First-principles data

Na4TeI2 (R-3m), (0001) surface by r2SCAN+rVV10 => surface energy 0.10 J/m²
double perovskite barium yttrium tantalate(2 1 0) (Fm-3m) by DFT (r2SCAN) => surface energy 1.30 J/m²
Pd4SrRb(1 0 0) (F-43m) by DFT (r2SCAN) => surface energy 0.91 J/m²
PtBe (P63/mmc), (10-11) surface by DFT-PBE => surface energy 1.54 J/m²
IrNiLa2(1 1 1) (Fm-3m), non-spin-polarized by DFT (r2SCAN) (remark: perhaps lowered by a distortion) => surface energy 0.82 J/m²
Al3BO6(0 0 1) (P21) by DFT (r2SCAN) => surface energy 0.70 J/m²
CaPd2Ge2 (I4/mmm), (105) surface by r2SCAN+rVV10 => surface energy 1.21 J/m²
ThRhBC (P4/nmm), (210) surface by DFT (r2SCAN) => surface energy 1.86 J/m²
YRb3As2(1 0 0) (Ibam) by r2SCAN+rVV10 => surface energy 0.26 J/m²
ScAl3SiC4 (P3m1), (01-11) surface by DFT (r2SCAN) (remark: may be polar) => surface energy 1.92 J/m²
Th4B(1 1 1) (Pm-3m) by r2SCAN+rVV10 => surface energy 1.27 J/m²
cesium nitrite (CsNO2) (Cm), (1 1 -1) surface plane by r2SCAN+rVV10 => surface energy 0.17 J/m²
PdRuY2(1 1 0) (Fm-3m) by DFT (r2SCAN) => surface energy 1.42 J/m²
KYTh3As5 (R3m), (0001) surface by DFT (r2SCAN) => surface energy 0.50 J/m²
LiPd2Pb (Fm-3m), (331) surface by DFT (r2SCAN) => surface energy 0.83 J/m²
AuBaSb(10-13) (P63/mmc) by DFT-PBE => surface energy 0.61 J/m²
Sn2ZrS6(0001) (P-31m) by r2SCAN+rVV10 => surface energy 0.13 J/m²
NiY(2 1 1) (Pm-3m), non-spin-polarized by DFT (r2SCAN) => surface energy 1.29 J/m²
ScBa3Te2S3(10-10) (P63/mcm) by r2SCAN+rVV10 => surface energy 0.52 J/m²
ordered LaSb0.2As0.8(0 0 1) (P4/nmm) by r2SCAN+rVV10 => surface energy 0.61 J/m²
molybdenum dinitride (MoN2) (P-6m2), (0001) surface plane by r2SCAN+rVV10 => surface energy 2.41 J/m²
Ga8Ir3Ho3(0 0 1) (Immm) by DFT (r2SCAN) => surface energy 1.20 J/m²
PbBa3N(2 1 1) (Pm-3m) by r2SCAN+rVV10 => surface energy 0.45 J/m²
L12 La3In (Pm-3m), (100) surface by DFT-PBE => surface energy 0.79 J/m²
Hf2P3S(0 0 1) (P4/nmm) by r2SCAN+rVV10 => surface energy 0.49 J/m²
Pt5SiSb2 (I4/mcm), (312) surface by DFT (r2SCAN) (remark: perhaps lowered by a distortion) => surface energy 0.29 J/m²
cubic perovskite rubidium calcium fluoride(1 0 0) by DFT (r2SCAN) => surface energy 0.45 J/m²
KH3F4 (R-3c), (01-12) surface, another cut by r2SCAN+rVV10 (remark: may be polar) => surface energy 1.36 J/m²
PdLi2O3(1 0 -1) (C2/m) by DFT (r2SCAN) => surface energy 1.30 J/m²
NbScN2Br2(0 1 0) (P2/c) by r2SCAN+rVV10 => surface energy 0.12 J/m²
Cu2HfAs2(01-12) (P-3m1) by r2SCAN+rVV10 => surface energy 0.87 J/m²
PtNiGe(2 1 0) (Pnma), non-spin-polarized by DFT (r2SCAN) => surface energy 1.25 J/m²